Compound, Symmetry, Case, Functional, Remark, Result
In4AlP4Sb, Cm, -, MACE-MPA-0 (machine-learned potential), -, C44 21.26 GPa; ν (Hill average) 0.329; estimated Vickers hardness (empirical correlation) 3.738 GPa; longitudinal acoustic velocity (polycrystalline average) 4.636 km/s; vt (polycrystal) 2.342 km/s; elastic Debye temperature θD 260.8 K
NbMo3S6Se2, Pm, "As(Se) (next to 1 Mo and 2 Nb), 1 in 4", r2SCAN meta-GGA, doubtful: it includes the strain energy of another functional's geometry, substitution energy E_sub 1.8 eV